According to r2SCAN+rVV10, a (0001)-cut slab of B4 (wurtzite, P63mc) GaN with 6 cationic layers and vacuum on both sides (2×2 supercell, 2 F⁻ adsorbed on the positive surface and as many H⁺ on the negative surface per 35 Å² cell) (remark: not checked against measurements) has an ECoN in cation layer 1 (numbered from the positive face of the polarization) of 3.6, an ECoN in cation layer 2 (numbered from the positive face of the polarization) of 3.8, an ECoN in cation layer 3 (numbered from the positive face of the polarization) of 3.9, an ECoN in cation layer 4 (numbered from the positive face of the polarization) of 3.9, an ECoN in cation layer 5 (numbered from the positive face of the polarization) of 3.9 and an ECoN in cation layer 6 (numbered from the positive face of the polarization) of 3.8.